Simulation summary

When an amorphous ternary oxide containing gallium and zinc in a mole ratio of 5 to 1 (defect-free quenched configuration #2) is calculated with HSE06 ΔSCF on r²SCAN geometries (remark: such values missed their lab check; a learned potential made the glass), the change in the mean binding-energy difference O 1s less Ga 2p (relative to crystalline β-Ga2O3) is -0.05 eV and the change in the mean binding-energy difference O 1s less Zn 2p (relative to crystalline ZnO) is 0.08 eV. When an amorphous ternary oxide containing gallium and zinc in a mole ratio of 1 to 5 (defect-free quenched configuration #2) is calculated with r²SCAN ΔSCF (remark: such values missed their lab check; a learned potential made the glass), the change in the mean binding-energy difference O 1s less Ga 2p (relative to crystalline β-Ga2O3) is -0.20 eV and the change in the mean binding-energy difference O 1s less Zn 2p (relative to crystalline ZnO) is -0.33 eV. We ran r²SCAN ΔSCF on am-Ga2O3 (defect-free quenched configuration #1) (remark: such values missed their lab check; a learned potential made the glass) and found that its change in the mean binding-energy difference O 1s less Ga 2p (relative to crystalline β-Ga2O3) is -0.08 eV.